DFT results

amorphous In-Zn oxide (In:Zn = 1:3), O atom (bonded to 1 In and 2 Zn; 3.20 Å from the defect) at an O vacancy (charge 0; the missing O was bonded to 1 In and 3 Zn; nearest metals Zn at 1.8 Å, Zn at 1.9 Å, In at 2.2 Å, Zn at 2.8 Å and Zn at 3.4 Å)
functional: r²SCAN
remark: such values missed their lab check; a learned potential made the glass
quadrupole coupling C_Q of ¹⁷O: 4.42 MHz
field-gradient asymmetry η: 0.08

added argon atom in amorphous Ti35Si22N43, in one cell, at the most stable site, with nearby atoms Ti 2.83, N 2.90, N 2.91, N 3.03, Ti 3.15, N 3.21, Si 3.25, Ti 3.46 Å away, without zero-point energy
functional: PBEsol on rescaled r2SCAN geometries
remark: not checked against measurements; a learned potential made the glass
solution energy at the most stable site (per atom, from Ar gas): 0.72 eV

N* on Ir(111) precovered with 1.9 hfac/nm², 1.61 nm² cell, hfac: hexafluoroacetylacetonate
functional: rev-vdW-DF2
remark: this method missed its lab check on clean surfaces; the clean surface's cell may differ in width
change in adsorption energy from the clean surface (positive if weaker): 0.09 eV

monoclinic zirconium(IV) oxide [P21/c], defect pair of substitutional Ca on the Zr site and substitutional N on the O site, +2 charge state, spin-1/2, at the O site with 3 Zr neighbors at an average distance of 2.09 Å, near-C1 symmetry
functional: r2SCAN on HSE06 geometries
net spin on all the Ca atoms: 0.00 electrons
net spin on all the N atoms: 0.63 electrons
net spin on all the O atoms: 0.34 electrons
net spin on all the Zr atoms: 0.02 electrons